Crystal & Method & Remark & Result \\
\hline
amorphous Co$_{0.31}$Ni$_{0.26}$Fe$_{0.23}$B$_{0.2}$ & r2SCAN & a learned potential made the glass & density 8.04 g/cm³ \\
amorphous Ti61Pb39 oxide & r2SCAN+rVV10 & a learned potential made the glass & density 6.03 g/cm³ \\
melt-quenched amorphous 95SiO$_{2}$–5TiO$_{2}$ (mol%) & r2SCAN+rVV10 & a learned potential made the glass & density 2.240 g/cm³; Young's modulus 67.032 GPa; mean coordination of the cations 4.025; mean bond length 1.632 Å; formation energy -2.986 eV/atom \\
amorphous La$_{0.47}$Hf$_{0.3}$Al$_{0.23}$O$_{1.65}$ & r2SCAN+rVV10 & a learned potential made the glass & density 6.654 g/cm³; Young's modulus 99.899 GPa; mean coordination of the cations 6.166; mean bond length 2.266 Å; formation energy -3.649 eV/atom \\
amorphous As$_{0.18}$Se$_{0.43}$S$_{0.39}$ & r2SCAN+rVV10 & a learned potential made the glass & density 3.47 g/cm³ \\
amorphous Al$_{0.68}$La$_{0.32}$O$_{1.5}$ & r2SCAN+rVV10 & a learned potential made the glass & density 4.37 g/cm³ \\
amorphous Sn$_{0.76}$In$_{0.24}$O$_x$ & r2SCAN+rVV10 & a learned potential made the glass & density 6.74 g/cm³ \\
amorphous Ge$_{0.26}$Sb$_{0.43}$Te$_{0.31}$ & r2SCAN+rVV10 & a learned potential made the glass & density 5.84 g/cm³ \\
amorphous In38Al23Si20Sn19 oxide & r2SCAN+rVV10 & a learned potential made the glass & density 5.25 g/cm³ \\
amorphous silicon yttrium oxynitride (Y/(Si+Y) = 0.18, N/(N+O) = 0.09) & a learned potential & - & density 2.805 g/cm³; number density 70.329 atoms/nm³; mean coordination of the cations 4.376 \\
amorphous Al$_{0.53}$Si$_{0.47}$O$_{1.735}$ & r2SCAN+rVV10 & a learned potential made the glass & density 2.66 g/cm³ \\
amorphous Ta94Ga6 oxide & r2SCAN+rVV10 & a learned potential made the glass & density 7.12 g/cm³ \\
amorphous Sn$_{0.54}$In$_{0.46}$O$_{1.77}$ & r2SCAN+rVV10 & a learned potential made the glass & density 6.728 g/cm³; Young's modulus 118.829 GPa; mean coordination of the cations 5.814; mean bond length 2.112 Å; formation energy -1.779 eV/atom \\
amorphous Ta$_{0.65}$La$_{0.35}$O$_{2.15}$ & r2SCAN+rVV10 & a learned potential made the glass & density 7.21 g/cm³ \\
amorphous Ti$_{0.68}$Zn$_{0.18}$Ta$_{0.08}$Al$_{0.06}$O$_{1.83}$ & r2SCAN+rVV10 & a learned potential made the glass & density 4.605 g/cm³; Young's modulus 116.348 GPa; mean coordination of the cations 5.439; mean bond length 1.948 Å; formation energy -3.049 eV/atom \\
amorphous Hf50Lu39Si11 oxynitride with 47% N & r2SCAN+rVV10 & a learned potential made the glass & density 9.15 g/cm³ \\
amorphous Ta$_{0.57}$Ga$_{0.31}$Hf$_{0.12}$O$_{2.13}$ & r2SCAN+rVV10 & a learned potential made the glass & density 7.200 g/cm³; Young's modulus 99.581 GPa; mean coordination of the cations 5.419; mean bond length 1.967 Å; formation energy -2.836 eV/atom \\
amorphous Si75Al17Ge8 oxide & r2SCAN+rVV10 & a learned potential made the glass & density 2.401 g/cm³; Young's modulus 66.575 GPa; mean coordination of the cations 4.010; mean bond length 1.651 Å; formation energy -2.873 eV/atom \\
amorphous Sn$_{0.69}$Ga$_{0.31}$O$_{1.845}$ & r2SCAN+rVV10 & a learned potential made the glass & density 6.247 g/cm³; Young's modulus 131.549 GPa; mean coordination of the cations 5.558; mean bond length 2.024 Å; formation energy -1.806 eV/atom \\
amorphous Ta$_{0.87}$Hf$_{0.07}$Ti$_{0.06}$O$_{2.43}$ & r2SCAN+rVV10 & a learned potential made the glass & density 7.476 g/cm³; Young's modulus 101.439 GPa; mean coordination of the cations 5.659; mean bond length 1.963 Å; formation energy -3.078 eV/atom \\
amorphous Fe$_{0.77}$Ta$_{0.08}$P$_{0.15}$ & r2SCAN & a learned potential made the glass & density 8.378 g/cm³; mean coordination 12.525; mean bond length 2.606 Å; formation energy -0.070 eV/atom \\
amorphous Ni$_{0.7}$W$_{0.21}$P$_{0.09}$ & r2SCAN & a learned potential made the glass & density 11.655 g/cm³; mean coordination 12.087; mean bond length 2.536 Å; formation energy -0.019 eV/atom \\
amorphous Ta80Ni20 & r2SCAN & a learned potential made the glass; some cells are partly ordered & density 15.3 g/cm³ \\
amorphous aluminum silicon oxynitride (Si/(Al+Si) = 0.12, N/(N+O) = 0.16) & r2SCAN+rVV10 & a learned potential made the glass & density 3.05 g/cm³ \\